DFT results

Within rev-vdW-DF2, the elementary step CH<sub>3</sub>CN* + * → CH<sub>2</sub>CN* + H* on Mo(110) (remark: not checked against measurements) is found to have an energy change of the surface reaction, each species adsorbed on its own of 0.23 eV.

The reaction O-H* + Hf(MeCp)2Me(OMe) → O-Hf(MeCp)2Me* + MeOH (Hf(MeCp)2Me(OMe) = methoxo(methyl)bis(methylcyclopentadienyl)hafnium) at a full inhibitor layer of acetic acid (bound by AcOH + OH* → C2H3O2* + H2O; 6.7 per nm²), less one molecule per cell, on a-HfO<sub>2</sub> slab with 6.7 surface OH per nm² (1.19 nm² cell) was studied in rev-vdW-DF2//r²SCAN+rVV10 (remark: not checked against measurements; a surface atom is drawn up, over an unknown barrier; one patch of a glass that a learned potential made; other bonds change too), where its net reaction energy with reactants and products at infinite separation equals 0.37 eV.

Within rev-vdW-DF2, the reaction TiCl2* → TiCl* + Cl* on Si-terminated C49-TiSi2(021) (axes a < c < b) (remark: this method puts whole depositions too far uphill) is found to have an energy change of the surface reaction, each species adsorbed on its own of -0.32 eV.

Within rev-vdW-DF2//r²SCAN+rVV10, the reaction Mo(CO)6 → Mo(CO)5* + CO at a full inhibitor layer of bis(dimethylamino)dimethylsilane (bound by SiMe2(NMe2)2 + H* → SiC4H12N* + C2H7N; 1.8 per nm²), less one molecule per cell, on a-Al<sub>2</sub>O<sub>3</sub> slab with 7.2 surface OH per nm² (1.11 nm² cell) (remark: not checked against measurements; one patch of a glass that a learned potential made; the slab has a lower form) is found to have a reaction energy with the products still adsorbed, referenced to the separated reactants of -0.15 eV and a net reaction energy with reactants and products at infinite separation of 0.06 eV.

Within RPBE//rev-vdW-DF2, the reaction CH2C(CH2)N* → CH2CN* + CH2* on Ni/Si-terminated NiSi(111) precovered with 13.0 Si per nm² (1.16 nm² cell) (remark: not checked against measurements) is found to have an energy change of the surface reaction, each species adsorbed on its own of 0.19 eV.

The reaction SiMe3(NHSiMe3) → SiMe3* + NHSiMe3* (SiMe3(NHSiMe3) = hexamethyldisilazane) on bare Cu(111) (0.88 nm² cell) was studied in r²SCAN+rVV10 (remark: not checked against measurements), where its reaction energy with the products still adsorbed, referenced to the separated reactants equals -0.60 eV.

The reaction phenol → OPh* + H* (by O-H scission, with the H going to the surface's N) on bare TiN(100) surface (1.16 nm² cell) was studied in optB88-vdW//r²SCAN+rVV10 (remark: not checked against measurements), where its reaction energy with the products still adsorbed, referenced to the separated reactants equals -1.29 eV.

Within RPBE//rev-vdW-DF2, the reaction MoBr2* → MoBr* + Br* on Mo/N-terminated β-Mo2N(001) (remark: this method puts whole depositions too far uphill) is found to have an energy change of the surface reaction, each species adsorbed on its own of 0.04 eV.

Within RPBE//rev-vdW-DF2, the reaction Rh(CO)2* → Rh(CO)* + CO* on Rh(111) (remark: this method puts whole depositions too far uphill) is found to have an energy change of the surface reaction, each species adsorbed on its own of 0.00 eV.

The reaction HfCl4 → HfCl3* + Cl* at a full inhibitor layer of C6H6 (bound by C6H6 → C6H6*; 2.5 per nm²), less one molecule per cell, on bare Ru(0001) (1.57 nm² cell) was studied in r²SCAN+rVV10 (remark: not checked against measurements; the inhibitors move aside, over an unknown barrier), where its reaction energy with the products still adsorbed, referenced to the separated reactants equals -2.34 eV.

Within rev-vdW-DF2, the elementary step CH<sub>2</sub>CH<sub>2</sub>I* + * → CH<sub>2</sub>CHI* + H* on Ir(111) (remark: not checked against measurements) is found to have an energy change of the surface reaction, each species adsorbed on its own of 0.07 eV.

Within rev-vdW-DF2//r²SCAN+rVV10, the reaction O-[C3H9Si]* + Ta(NMe2)5 → O-Ta(NMe2)4* + [C3H9Si]NMe2 (Ta(NMe2)5 = pentakis(dimethylamido)tantalum) at a full inhibitor layer of (dimethylamino)trimethylsilane (bound by SiMe3(NMe2) + H* → SiC3H9* + C2H7N; 2.8 per nm²), less one molecule per cell, on amorphous SiO2 with 4.1 OH per nm² (1.45 nm² cell) (remark: not checked against measurements; one patch of a glass that a learned potential made; the slab has a lower form) is found to have a reaction energy with the products still adsorbed, referenced to the separated reactants of -0.33 eV and a net reaction energy with reactants and products at infinite separation of 0.15 eV.

the reaction SiH2I2* → SiH2I* + I* on Si-terminated PtSi(011) (axes b < a < c) precovered with 3.8 CH2CHCH2 per nm² (1.58 nm² cell) was studied in RPBE//rev-vdW-DF2 (remark: not checked against measurements), where its energy change of the surface reaction, each species adsorbed on its own equals -0.68 eV.

The reaction butanal → C4H7O* + H* (as an enolate) on amorphous TiO2 with 4.1 OH per nm² (1.46 nm² cell) was studied in optB88-vdW//r²SCAN+rVV10 (remark: not checked against measurements; one patch of a glass that a learned potential made), where its reaction energy before product desorption, relative to the separated reactants, with the surface annealed equals -0.61 eV.

The etch step (*Si)SiF3 + HCl(g) → *SiH + SiClF3(g) (HCl breaking the last Si-Si back bond; once the site has reacted with 2 F2) on Si(111), with one F on each top Si atom (1.15 nm² cell) was studied in r²SCAN+rVV10 (remark: not checked against measurements; an adsorbed atom starts beneath the surface; may include the relief of strain in an etched pit; other bonds change too), where its energy change on forming the adsorbed products from the separated reactants equals -1.10 eV.

Within optB88-vdW//r²SCAN+rVV10, the reaction O-H* + MoO2Cl2 → O-MoO2Cl* + HCl at a full inhibitor layer of 3-hexyne (bound by hexyne + H* → C6H11*; 2.7 per nm²), less one molecule per cell, on amorphous MoO<sub>3</sub>, OH coverage 4.1 nm⁻² (native MoOx model) (1.46 nm² cell) (remark: not checked against measurements; one patch of a glass that a learned potential made) is found to have a net reaction energy with reactants and products at infinite separation of 0.27 eV.

Within r²SCAN+rVV10, the reaction BH* → B* + H* (decomposition of an adsorbed fragment; the group's H moves to a surface Ge atom that is bonded to its site) bridging neighbouring atoms of two dimers in one row (Si and Si) on otherwise clean Si<sub>0.5</sub>Ge<sub>0.5</sub>(001)(2×1) of an unrelaxed epilayer lattice-locked to silicon, −2.0% biaxial strain (2.36 nm² cell) (remark: not checked against measurements; one random arrangement of the alloy; the reference surface relaxed to a lower form; the surface rearranged as it relaxed) is found to have a reaction energy of 0.62 eV.

Within rev-vdW-DF2, the decomposition of chemisorbed or physisorbed CH<sub>3</sub>N(CH)CCH<sub>2</sub> to surface-bound CH<sub>3</sub>N(CH)CCH and H on Al/Co-terminated CoAl(110) (remark: not checked against measurements) is found to have an energy change of the surface reaction, each species adsorbed on its own of -0.63 eV.

the decomposition of chemisorbed or physisorbed AlF<sub>3</sub> to surface-bound AlF<sub>2</sub> and F on Al/Ni-terminated NiAl(110) was studied in optB88-vdW//rev-vdW-DF2 (remark: this method puts whole depositions too far uphill), where its energy change of the surface reaction, each species adsorbed on its own equals 0.72 eV.

Within optB88-vdW//rev-vdW-DF2, I2* → 2 I* on Si-terminated tetragonal MoSi<sub>2</sub>(112) (remark: not checked against measurements) is found to have an energy change of the surface reaction, each species adsorbed on its own of -1.96 eV.

Within RPBE//rev-vdW-DF2, the reaction AlH(CH3)2Cl* + Ti(CH3)Cl2* → Ti(CH3)2Cl2* + AlH(CH3)Cl* on Al-terminated γ-TiAl(110) (remark: this method puts whole depositions too far uphill; a bond is so stretched that an adsorbate may be little more than its pieces; may include the slab's own magnetism) is found to have an energy change of the surface reaction, each species adsorbed on its own of -0.39 eV.

the elementary step HCOO* + * → CO<sub>2</sub>* + H* on Co(0001) was studied in rev-vdW-DF2 (remark: not checked against measurements), where its energy change of the surface reaction, each species adsorbed on its own equals 0.27 eV.

The reaction RuO2(μ-O)2* + H2 → RuHO(OH)(μ-O)2* on amorphous Si3N4 with 4.3 NH2 and 4.3 NH per nm², carrying the product of RuO4 → RuO4* (with new covalent bonds) (1.16 nm² cell) was studied in rev-vdW-DF2//r²SCAN+rVV10 (remark: not checked against measurements; its edge-sharing tetrahedra may be unusually reactive; one patch of a glass that a learned potential made; the precursor's own reaction is doubtful; the slab has a lower form), where its reaction energy before product desorption, relative to the separated reactants, with the surface annealed equals -0.26 eV.